Simulation summary

## triclinic C$_{12}$H$_{12}$N$_{8}$NiO (P$\bar{1}$, triclinic)
r2SCAN+rVV10 shifted to the HSE06 gap results
threshold energy for direct absorption of 1 per micrometer: 5.46 eV
theoretical blueshift of the absorption onset from the bandgap: 0.31 eV
threshold energy for direct absorption of 10 per micrometer: 5.51 eV
direct absorption coefficient at 589 nm: 0.00 per μm
limiting efficiency of a 0.5-micrometre-thick solar cell based on the direct absorption spectrum: 0.0 %

## monoclinic SrGaNbO$_{5}$ (C2/c, monoclinic)
r2SCAN shifted to the HSE06 gap results
threshold energy for direct absorption of 1 per micrometer: 4.89 eV
theoretical blueshift of the absorption onset from the bandgap: 0.34 eV
threshold energy for direct absorption of 10 per micrometer: 5.25 eV
direct absorption coefficient at 589 nm: 0.00 per μm
limiting efficiency of a 0.5-micrometre-thick solar cell based on the direct absorption spectrum: 0.0 %

## orthorhombic TiSnO$_{4}$ (Cmmm, orthorhombic)
r2SCAN shifted to the HSE06 gap results
threshold energy for direct absorption of 1 per micrometer: 4.11 eV
theoretical blueshift of the absorption onset from the bandgap: 0.70 eV
threshold energy for direct absorption of 10 per micrometer: 4.89 eV
direct absorption coefficient at 589 nm: 0.00 per μm
limiting efficiency of a 0.5-micrometre-thick solar cell based on the direct absorption spectrum: 0.1 %

## tetragonal Na$_{2}$LiCuO$_{2}$ (P4$_{2}$/mnm, tetragonal)
r2SCAN shifted to the HSE06 gap results
threshold energy for direct absorption of 1 per micrometer: 4.18 eV
theoretical blueshift of the absorption onset from the bandgap: 0.47 eV
threshold energy for direct absorption of 10 per micrometer: 4.93 eV
direct absorption coefficient at 589 nm: 0.00 per μm
limiting efficiency of a 0.5-micrometre-thick solar cell based on the direct absorption spectrum: 0.0 %